Task: estimate the DFT-PBE result for the (100) face of LuN in Fm-3m, no. 225.
Answer: surface formation energy 1.13 J/m^2